| Compound | Case | Method | Remark | Segregation energy at the most stable site, relative to a substitutional site in bulk RuAl (negative = favorable segregation) [eV] |
|---|---|---|---|---|
| magnesium atom replacing aluminum at the Σ3 [1-10](112) symmetric tilt grain boundary in RuAl of CsCl type | solute concentration at the boundary of 1 atom/0.87 nm² | r²SCAN | not checked against measurements; the host has moments that may be an artifact | -0.34 |